crystal  system  method  mean Bader charge of Ag [e]  mean Bader charge of Zr [e]  mean Bader charge of O [e]
vacancy-compensated Ag-doped ZrO2 in the antipolar Pbca structure, 6.25% Ag on cation sites, 4.69% V_O on O sites  fully relaxed, single Zr30Ag2O61 SQS  r2SCAN+rVV10  0.64  2.68  -1.34